## Y3LuPt4Sb4 [No. 215]
optB88-vdW results
remark: doubtful: it includes the strain energy of another functional's geometry
energy of mixing from YPtSb and LuPtSb in the F-43m structure: 0.951 meV/atom